Within HSE06, Ac2LiSbO6 (C2/m) is found to have a calculated energy gap of 5.65 eV.
Within r²SCAN+rVV10, RaTeSe2 (Pm) is found to have a calculated energy gap of 0.00 eV.